Simulation summary

monoclinic Ba2TaN3 (C2/c), P_N defect (site 1 of 4), 1 in 12 | HSE06 | calculated largest gap near E_F 2.474 eV | calculated HOMO-LUMO energy gap ΔE_HL 2.474 eV
rhombohedral ordered Cd0.8Zn0.2Se (R3m), (11-20) slab, 6.3 Å film | r2SCAN+D3(BJ) (remark: doubtful: it includes the strain energy of another functional's geometry) | surface energy per unit area 0.49 J m-2